Computed values

1. KLaTeS in R-3m, rhombohedral: HSE06 with spin-orbit coupling excess of the least direct gap over the band gap with spin-orbit coupling in HSE06 0.75 eV
2. AgV<sub>3</sub>Se<sub>6</sub> in P-31m, trigonal, element: Ag: r2SCAN+rVV10 mean binding energy of the Ag -0.15 eV per atom, swelling with the Ag, against the emptied crystal 14.1 %, energy above rivals with all the Ag removed 10 meV per atom, mean binding energy of Ag -0.15 eV, energy above rivals once emptied of Ag 10 meV per atom